Computed values

Within DFT-LDA, tetragonal Ge3HfSn2O9 [No. 99] is found to have a hole mass (harmonic mean over directions) of 1.532 m_e.

Within rev-vdW-DF2, rhombohedral scandium yttrium aluminum nitride (Sc2Y2AlN5) [No. 160] (cell parameters taken from Sc2In2AlN5) is found to have a density of states within about 0.2 eV of the Fermi level of 0.016 states/eV per atom.